When a (110) film of Zr3Fe2Cu (about 9 Å thick, with Au for the outermost Cu) is calculated with SOGGA, the density of electronic states g(E) within roughly 0.2 eV on either side of the Fermi level is 0.837 states/eV per atom.